| Compound | Symmetry | Method | Shear modulus [GPa] | Young's modulus [GPa] |
|---|---|---|---|---|
| Ba$_2$IrNiO$_6$ | P3m1 | r²SCAN+U | 55 | 142 |
| Mo4Co3 | P6/mmm | r²SCAN | 94 | 250 |
| Mn5FeN2 | Cmmm | r²SCAN | 90 | 216 |
| K2Ni2Ti2O7 | P-31m | r²SCAN+U | 53 | 136 |